ScGaN$_2$ (scandium gallium nitride) (P4/mmm, #123), -1.6% uniaxial strain along [100]; r²SCAN; strain energy per atom: 3.495 meV atom⁻¹; axial stress under uniaxial loading (tensile positive): -6.560 GPa
SnSb$_2$Te$_4$ (I$\bar{4}$m2, #119); MACE-MPA-0 (machine-learned potential); formation energy from the elements: -0.1 eV atom⁻¹; vs measured: SnSb2Te4 (R-3m): formation enthalpy -143.6 kJ/mol (298 K, EMF measurements)